Calculated properties

PBEsol gives SnSi3 (P3m1) (-0.75% biaxial strain in the (0001) plane) an energy relative to the unstrained cell of 1.552 meV/atom and a mean in-plane stress, positive in tension of -1.328 GPa.

r2SCAN gives Pd$_{2}$Ag$_{3}$ (R-3m) a lowest optical phonon at the zone centre (negative if imaginary) of 46.22 cm⁻¹.

PBEsol predicts that VMoAs$_{2}$ (P-3m1) (in the VMoP$_{2}$ lattice) has a density of states within about 0.2 eV of the Fermi level of 0.490 states/eV per atom, a mean Fermi velocity of 3.838 10⁵ m/s, a Drude plasma energy (mean over directions) of 4.079 eV, a Drude plasma energy (in the basal plane) of 3.949 eV, a Drude plasma energy (along c) of 4.326 eV and a resistivity times mean free path, ρλ (mean over directions) of 13.22 10⁻¹⁶ Ω m².

r2SCAN gives Hf3Co3Ni3In2Ga (Imm2) a magnetic moment of 0.5 μB per atom.

LDA predicts that LiTaF$_{6}$ (Fm-3m) has a volume of 14 Å³ per atom.

PET-OMAD-S (machine-learned potential) gives Sc$_{3}$TaN$_{4}$ (Cmmm) a formation energy of -2.0 eV per atom.

GAM predicts that CsAuF$_{6}$ (R-3) has a mean electronic relative permittivity of 2.536, a long-wavelength refractive index (mean over directions) of 1.592 and a birefringence (extraordinary less ordinary index) of 0.008.

MS1 predicts that SrPbBr4 (P4/mmm) has a formation energy of -1.6 eV per atom.

LDA gives Ba$_{2}$NiCu (Amm2) a theoretical band gap of 0.0 eV.

r2SCAN predicts that OsGa2 (I4/mmm) (on the lattice of OsAl2) (remark: doubtful: the gap is so narrow that the bands may be crossed or inverted) has a theoretical smallest direct gap of 1.214 eV.

PBEsol gives ScCu$_{2}$NiB (P4/mmm) a lowest optical phonon at the zone centre (negative if imaginary) of -124.8 cm⁻¹.

vdW-DF-cx gives ordered Hf$_{2}$AlSi$_{0.5}$Ge$_{1.5}$ (Cm) a density of states within about 0.4 eV of the Fermi level of 0.393 states/eV per atom.

LDA predicts that NbWSSe$_{3}$ (P3m1) (biaxial ε$_{∥}$ = +0.8%, (0001) plane) has a density of states within about 0.2 eV of the Fermi level of 0.519 states/eV per atom.

BEEF-vdW predicts that WGe$_{2}$ (I4/mmm) has a formation energy of 0.1 eV per atom.

PBEsol predicts that N2H8AtCl (F-43m) (at 3 GPa) has a volume of 10 Å³ per atom.

PBEsol predicts that W$_{3}$Rh (Pm-3n) has a Poisson's ratio (Hill average) of 0.318, a longitudinal speed of sound in a polycrystal of 5.244 km/s, a transverse speed of sound in a polycrystal of 2.708 km/s and an elastic Debye temperature of 364.1 K.

WC predicts that LiScSeTe (P3m1) has a theoretical band gap of 0.9 eV.

WC predicts that ZnTl$_{2}$ (I4/mcm) has a theoretical band gap of 0.0 eV.

r2SCAN gives LiTl4Br3I2 (C2/m) (remark: without LO-TO splitting) a highest zone-center phonon of 371 cm⁻¹.

r2SCAN predicts that ordered Ti$_{0.5}$Hf$_{0.5}$C (R-3m) (in the TiVC$_{2}$ lattice) has a mean distance to the nearest neighbour of 2.095 Å and a mean distance from the Hf site to its 6 nearest neighbours of 2.159 Å.

PBEsol gives Ge$_{7}$C (Amm2) (biaxial ε$_{∥}$ = -1.6%, (001) plane) a density of states within about 0.2 eV of the Fermi level of 0.124 states/eV per atom, an energy relative to the unstrained cell of 4.364 meV/atom and a mean in-plane stress, positive in tension of -2.257 GPa.

PBEsol gives ordered In$_{0.5}$Al$_{2.5}$As$_{2}$Bi (P3m1) (remark: without LO-TO splitting) a highest zone-center phonon of 344 cm⁻¹.

MGGAC predicts that Ga2Al3P3As2 (Imm2) (remark: doubtful) has an electron effective mass of 0.37 electron masses.

PBEsol predicts that Ti$_{6}$SiSn$_{2}$ (P-62m) has a phonon-limited resistivity at 300 K of 34 μΩ cm.

LDA+U gives ordered Mg$_{0.4}$Zn$_{0.6}$Se (R3m) a hole mass (harmonic mean over directions) of 0.353 m_e.

SevenNet-0 (machine-learned potential) predicts that Y$_{4}$SeO$_{3}$F$_{4}$ (I4mm) has a formation energy of -3.3 eV per atom.

PBEsol predicts that CsInBr$_{3}$ (Imm2) (-4.5% biaxial (001) strain at constant perpendicular cell length) has an energy relative to the unstrained cell of 13.83 meV/atom and a mean in-plane stress, positive in tension of -1.337 GPa.

PBEsol predicts that Ca$_{2}$AgO$_{6}$I (R3) (+1.5% [1-100] uniaxial strain) has a volume of 14 Å³ per atom.

r2SCAN predicts that CsZn4BiAs2 (P4/mmm) (-2% uniaxial strain along [001]) (remark: without LO-TO splitting) has a highest zone-center phonon of 215 cm⁻¹.

EAM (force field) predicts that Ta$_{5}$MoPt$_{2}$ (P-4m2) has a shear modulus (Hill average) of 61.69 GPa, a Young's modulus (Hill average) of 167.6 GPa, a highest zone-centre vibration of the computed cell of 258.4 cm⁻¹, an energy of mixing from Mo3Pt and Ta3Pt in the Pm-3n structure of -32.65 meV/atom, a Poisson's ratio (Hill average) of 0.358 and a longitudinal speed of sound in a polycrystal of 4.135 km/s.

MACE-MPA-0 (machine-learned potential) predicts that ordered Cd$_{0.5}$Hg$_{0.5}$O (I-42d) (remark: without LO-TO splitting) has a highest zone-center phonon of 423 cm⁻¹.

PBEsol gives ZnGa4As4S (R3m) a lowest optical phonon at the zone centre (negative if imaginary) of 42.29 cm⁻¹, a mean lattice thermal conductivity at 300 K of 19.77 W/(m K), a lattice thermal conductivity across the c axis at 300 K of 21.23 W/(m K) and a mean lattice thermal conductivity at 300 K with a single isotope of each element of 20.13 W/(m K).